Formula, Space group, System, Method, Remark, Result
Co3Se4, C2/m, -, GGA-PBEsol, -, DOS within ~0.2 eV of EF 0.790 states/eV per atom; spin polarization near EF -8.19 %; highest spin magnetic moment among all atomic sites 0.138 Bohr magnetons
(11-20)-oriented NbScC2 surface, R-3m, 6.4 Å film, GGA-PBEsol, doubtful, DOS within ~0.2 eV of EF 0.192 states/eV per atom
Ru, Fm-3m, "(111) surface, 10.9 Å film", r²SCAN, -, DOS within ~0.2 eV of EF 1.209 states/eV per atom
VTaO4, Cmmm, "(100) surface, 9.9 Å film", GGA-PBE, -, DOS within ~0.2 eV of EF 0.403 states/eV per atom; spin polarization near EF 64.86 %; highest spin magnetic moment among all atomic sites 2.204 Bohr magnetons
(10-10)-oriented AlMg surface, R-3m, 10.5 Å film, GGA-PBEsol, doubtful, DOS within ~0.2 eV of EF 0.506 states/eV per atom
(10-10)-oriented ordered W0.5Mo0.5N surface, P-3m1, 7.3 Å film, GGA-PBE, -, DOS within ~0.2 eV of EF 0.394 states/eV per atom
(11-20)-oriented TaAlCSi surface, R3m, 4.6 Å film, revPBE, -, DOS within ~0.2 eV of EF 0.356 states/eV per atom
ordered Zr0.5Ti0.5Si, Pmn21, -, GGA-PBEsol, -, DOS within ~0.2 eV of EF 0.310 states/eV per atom